Simulation summary

## (2×2) oxygen-covered Ru(0001) surface (¼ ML in threefold hcp sites), reaction Ru(tmm)(CO)3 → C7H5O3Ru* + H* (by C-H scission, on the surface's metal atoms; Ru(tmm)(CO)3 = tricarbonyl(trimethylenemethane)ruthenium) at a full inhibitor layer of aniline (bound by aniline → C6H6N* + ½ H2; 4.0 per nm²), surface cell area 1.76 nm², p = 10 Pa
transition-state theory on rev-vdW-DF2//r²SCAN+rVV10 results
remark: not checked against measurements; an unconfirmed saddle; includes a rearrangement of the surface; the inhibitors move aside, over an unknown barrier; with estimated vibrations
Arrhenius activation energy of the reaction from the adsorbed state (250 °C): 1.79 eV
log10 of the rate constant of the reaction from the adsorbed state in s⁻¹ (250 °C): -6.3
log10 of the reverse rate constant in s⁻¹ (250 °C): 12.3
log10 of the reaction probability per collision (250 °C): -21.5

## bare Mo(110), reaction [C8H18O3P]* + MoO2Cl2 → Cl* + [C8H18O3P]MoO2Cl* at a full inhibitor layer of octylphosphonic acid (bound by OctPO3H2 → PC8H18O3* + ½ H2; 5.9 per nm²), 1.54 nm² cell
r²SCAN+rVV10 results
remark: not checked against measurements; a structure isn't fully relaxed; from a constrained structure, not a true saddle; its electronic state is in doubt
transition-state energy (relative to the separated reactants): 3.94 eV
activation barrier (from the adsorbed state): 4.54 eV

## clean Ta(110), reaction Hf(NMe2)4 → HfC6H18N3* + C2H5N* + H* (in which further bonds part too; Hf(NMe2)4 = tetrakis(dimethylamido)hafnium), surface cell area 1.23 nm², p = 10 Pa
transition-state theory on rev-vdW-DF2//r²SCAN+rVV10 results
remark: this method missed its lab check on sticking probabilities; crowded by its periodic images; other bonds change too; with estimated vibrations
log10 of the net rate per site in s⁻¹, ignoring competing reactions (150 °C): 4.1
log10 of the net rate per site in s⁻¹, ignoring competing reactions (250 °C): 4.1
log10 of the net rate per site in s⁻¹, ignoring competing reactions (350 °C): 4.0
log10 of the net rate per site in s⁻¹, ignoring competing reactions (450 °C): 4.0

## Mo(cht)(CO)2*-decorated amorphous HfO2 (6.7 OH per nm²), made by Mo(cht)(CO)3 → Mo(cht)(CO)2* + CO, reaction Mo(cht)(CO)2* + H2 → MoH(cht)(CO)2* + H* (with that H on an atom that held the fragment, with further changes of bonds), surface cell area 1.19 nm², p = 10 Pa
transition-state theory on optB88-vdW//r²SCAN+rVV10 results
remark: not checked against measurements; one patch of a glass that a learned potential made; other bonds change too; the precursor's own reaction is doubtful; the product can fall back, so it assumes a further step that takes 1 s; the reference surface relaxed to a lower form; the saddle may be that of another motion; the surface rearranged as it relaxed; with estimated vibrations
log10 of the net rate per site in s⁻¹, ignoring competing reactions (150 °C): -17.1
log10 of the net rate per site in s⁻¹, ignoring competing reactions (250 °C): -15.9
log10 of the net rate per site in s⁻¹, ignoring competing reactions (350 °C): -15.1
log10 of the net rate per site in s⁻¹, ignoring competing reactions (450 °C): -14.5

## amorphous Al2O3 with 7.2 OH per nm², reaction O-H* + GaCl3 → O-GaCl2* + HCl at a full inhibitor layer of aniline (bound by aniline + OH* → C6H6N* + H2O; 4.5 per nm²), 1.11 nm² cell
rev-vdW-DF2//r²SCAN+rVV10 results
remark: not checked against measurements; one patch of a glass that a learned potential made; the slab has a lower form
reaction energy (from the separated reactants to the adsorbed products): 0.30 eV
reaction energy (from the separated reactants to the separated products): -0.16 eV

## bare W(110), reaction [C4H9S]* + TaCl5 → Cl* + [C4H9S]TaCl4 at a full inhibitor layer of butanethiol (bound by BuSH → C4H9S* + ½ H2; 6.1 per nm²), less one molecule per cell,, 1.48 nm² cell
rev-vdW-DF2//r²SCAN+rVV10 results
remark: not checked against measurements; other bonds change too; the reference layer relaxed to a lower form; the top may be a constrained point on the way into the layer
transition-state energy (relative to the separated reactants): 0.34 eV

## hydroxylated (0001) face of hexagonal wurtzite ZnO with OH in bridging positions at 5.6 groups per nm², reaction O-H* + Ru(dmbd)(CO)3 → O-Ru(CO)3(dmbd·H)* (Ru(dmbd)(CO)3 = tricarbonyl(2,3-dimethylbutadiene)ruthenium), 1.08 nm² surface unit cell
HSE06-D3(BJ)//r²SCAN+rVV10 results
remark: not checked against measurements; the polar slab has an unscreened field
reaction energy (from the separated reactants to the adsorbed products, with the surface annealed): -0.88 eV

## amorphous SiO2 with 4.1 OH per nm², reaction O-[C3H9Si]* + Y(MeCp)3 → O-Y(MeCp)2* + [C3H9Si]MeCp (Y(MeCp)3 = tris(methylcyclopentadienyl)yttrium) at a full inhibitor layer of (dimethylamino)trimethylsilane (bound by SiMe3(NMe2) + H* → SiC3H9* + C2H7N; 2.8 per nm²), 1.45 nm² cell, gas at 10 Pa
transition-state theory on HSE06-D3(BJ)//r²SCAN+rVV10 results
remark: not checked against measurements; a higher saddle may lie on the way; one patch of a glass that a learned potential made; the slab has a lower form; with estimated vibrations
log10 of the rate constant of the reaction from the adsorbed state in s⁻¹ (250 °C): -24.8

## hydroxylated m-ZrO2(-111), bridging OH coverage 4.5 nm⁻², reaction Ru(acac)3 → RuC15H21O6* (in which its C bonds to the surface's O; Ru(acac)3 = tris(acetylacetonato)ruthenium), surface cell area 1.33 nm², p = 10 Pa
transition-state theory on HSE06-D3(BJ)//r²SCAN+rVV10 results
remark: r2SCAN+rVV10 missed its lab check on sticking probabilities; a lower, reacted state exists; crowded by its periodic images
log10 of the rate constant of the reaction from the adsorbed state in s⁻¹ (250 °C): 6.0

## clean Cu(100), reaction Ru(tmm)(CO)3 → C7H5O3Ru* + H* (by C-H scission; Ru(tmm)(CO)3 = tricarbonyl(trimethylenemethane)ruthenium), 1.01 nm² surface unit cell
r²SCAN+rVV10 results
remark: this method missed its lab check on barriers
transition-state energy (relative to the separated reactants): -0.39 eV

## Si(100)-(2×1), with one H on each dimer atom, reaction Si-H* + MoO2(acac)2 → Si-(MoO2(acac)2·H)* (MoO2(acac)2 = bis(acetylacetonato)dioxomolybdenum), 2.36 nm² cell, gas at 10 Pa
transition-state theory on optB88-vdW//r²SCAN+rVV10 results
remark: r2SCAN+rVV10 missed its lab check on sticking probabilities; a spin crossing wasn't calculated; the path was followed in a higher electronic state
Arrhenius activation energy of the reaction from the adsorbed state (250 °C): 0.98 eV
log10 of the rate constant of the reaction from the adsorbed state in s⁻¹ (250 °C): 2.4
log10 of the reverse rate constant in s⁻¹ (250 °C): -0.5
log10 of the reaction probability per collision (250 °C): -6.8

## amorphous Ta2O5 with 4.7 OH per nm², reaction O-H* + MoCl5 → O-MoCl4* + HCl at a full inhibitor layer of butanethiol (bound by BuSH + OH* → C4H9S* + H2O; 3.1 per nm²), less one molecule per cell,, 1.27 nm² cell, gas at 10 Pa
transition-state theory on rev-vdW-DF2//r²SCAN+rVV10 results
remark: not checked against measurements; from a constrained structure, not a true saddle; one patch of a glass that a learned potential made; the products lie above the transition state; the slab has a lower form; with estimated vibrations
log10 of the rate constant of the reaction from the adsorbed state in s⁻¹ (400 °C): 6.0

## Si0.5Ge0.5(100), with OH on each dimer's Si and H on its Ge, on alternate sides of the row, MoO2Cl2 adsorbed on a full inhibitor layer of (dimethylamino)trimethylsilane (bound by SiMe3(NMe2) + H* → SiC3H9* + C2H7N; 3.3 per nm²), 1.22 nm² cell, gas at 10 Pa
transition-state theory on optB88-vdW//r²SCAN+rVV10 results
remark: not checked against measurements; one random arrangement of the alloy; with estimated vibrations
log10 of the equilibrium fractional coverage by the intact molecule, ignoring reactions (400 °C): -9.3

## clean TiN(100) surface, tricarbonyl(trimethylenemethane)ruthenium adsorbed on a full inhibitor layer of iodoethane (bound by EtI → C2H5* + I*; 1.7 per nm²), 1.78 nm² surface unit cell
optB88-vdW//r²SCAN+rVV10 results
remark: not checked against measurements; its electronic state is in doubt
molecular adsorption energy (negative if bound): -1.35 eV

## hexagonal La2O3(0001) surface with a hydroxyl density of 10.0 OH/nm², reaction Ru(tmm)(CO)3 → RuC7H6O3* (in which the surface's O-H bond parts; Ru(tmm)(CO)3 = tricarbonyl(trimethylenemethane)ruthenium) at a full inhibitor layer of aniline (bound by aniline + OH* → C6H6N* + H2O; 3.3 per nm²), 1.20 nm² surface unit cell
rev-vdW-DF2//r²SCAN+rVV10 results
remark: not checked against measurements; includes a rearrangement of the surface; other bonds change too; the inhibitors move aside, over an unknown barrier; the slab has a lower form; the surface has many forms, and lower ones may exist
reaction energy (from the separated reactants to the adsorbed products): -0.41 eV

## Ge(100)-p(2×2) (bare surface, buckled dimers), Si3H8 adsorbed, 1.28 nm² surface unit cell
r²SCAN+rVV10 results
shortest distance from the molecule's H to the surface's Ge: 1.95 Å
elongation of the molecule's most stretched Si-H bond on adsorption: 5 %

## amorphous MoO3 with 4.1 OH per nm² (a model of molybdenum's native oxide), reaction [C5H4N]H* + MoO2Cl2 → [C5H4N]MoO2Cl* + HCl at a full inhibitor layer of pyridine (bound by pyridine → C5H4N* + H*; 2.0 per nm²), 1.46 nm² cell, gas at 10 Pa
transition-state theory on r²SCAN+rVV10 results
remark: not checked against measurements; a structure isn't fully relaxed; from a constrained structure, not a true saddle; its electronic state is in doubt; one patch of a glass that a learned potential made; with estimated vibrations
log10 of the net rate per site in s⁻¹, ignoring competing reactions (250 °C): 0.1
log10 of the net rate per site in s⁻¹, ignoring competing reactions (400 °C): 2.1
log10 of the net rate per site in s⁻¹, ignoring competing reactions (550 °C): 1.7

## clean Ir(111), HfCl4 adsorbed on a full inhibitor layer of aniline (bound by aniline → aniline*; 1.3 per nm²), less one molecule per cell,, 1.59 nm² surface unit cell
rev-vdW-DF2//r²SCAN+rVV10 results
remark: not checked against measurements; a better pose may have been missed
molecular adsorption energy (negative if bound): -1.98 eV

## β-Si3N4(0001) surface terminated with 6.0 OH nm⁻² and 6.0 NH nm⁻², reaction O-H* + Ru(C6H6)(chd) → O-Ru(C6H6)(chd·H)* (Ru(C6H6)(chd) = (benzene)(1,3-cyclohexadiene)ruthenium), 1.50 nm² surface unit cell
optB88-vdW//r²SCAN+rVV10 results
remark: not checked against measurements; the slab has a lower form
reaction energy (from the separated reactants to the adsorbed products): -0.35 eV

## model ruthenium native oxide, disordered RuO2 on Ru(0001), OH density 3.8 per nm², reaction Hf(MeCp)2Me2 → Hf(MeCp)2Me* + Me* (Hf(MeCp)2Me2 = dimethylbis(methylcyclopentadienyl)hafnium), 1.57 nm² surface unit cell
r²SCAN+rVV10 results
remark: not checked against measurements; one patch of a glass that a learned potential made
reaction energy (from the separated reactants to the adsorbed products): -2.73 eV

## wurtzite CoO(0001) with 5.7 bridging OH per nm² (a model of cobalt's native oxide), reaction O-H* + MoO2Cl2 → O-MoO2Cl* + HCl at a full inhibitor layer of aniline (bound by aniline + OH* → C6H6N* + H2O; 3.6 per nm²), 1.40 nm² cell, gas at 10 Pa
transition-state theory on r²SCAN+rVV10 results
remark: not checked against measurements; with estimated vibrations
Arrhenius activation energy of the reaction from the adsorbed state (400 °C): 0.76 eV
log10 of the prefactor of the reaction from the adsorbed state in s⁻¹ (400 °C): 13.2
log10 of the rate constant of the reaction from the adsorbed state in s⁻¹ (400 °C): 7.5
log10 of the reverse rate constant in s⁻¹ (400 °C): 9.9
Arrhenius activation energy of desorption of the gaseous product (400 °C): 0.43 eV
log10 of the prefactor of desorption of the gaseous product in s⁻¹ (400 °C): 15.6

## bare NiSi(010), in the setting Pnma, whose b is the shortest axis, reaction MoO2Cl2 → MoOCl2* + O* at a full inhibitor layer of (dimethylamino)trimethylsilane (bound by SiMe3(NMe2) → SiC5H14N* + ½ H2; 0.9 per nm²), 1.13 nm² cell, gas at 10 Pa
transition-state theory on r²SCAN+rVV10 results
remark: not checked against measurements; from a constrained structure, not a true saddle; the product can fall back, so it assumes a further step that takes 1 s; the slab has a lower form; with estimated vibrations
log10 of the net rate per site in s⁻¹, ignoring competing reactions (250 °C): 2.4
log10 of the net rate per site in s⁻¹, ignoring competing reactions (400 °C): 1.8
log10 of the net rate per site in s⁻¹, ignoring competing reactions (550 °C): 1.5

## amorphous TiO2 with 4.1 OH per nm², carrying the product of O-H* + MoOCl4 → O-MoOCl3* + HCl, reaction MoOCl3* + H2 → MoHOCl2* + HCl, 1.46 nm² cell
r²SCAN+rVV10 results
remark: an unconfirmed saddle; one patch of a glass that a learned potential made
Bader charge of the reacting Ti atom at the transition state: 2.34 e
Bader charge of the reacting Mo atom at the transition state: 2.46 e
Bader charge of the reacting Cl atom at the transition state: -0.50 e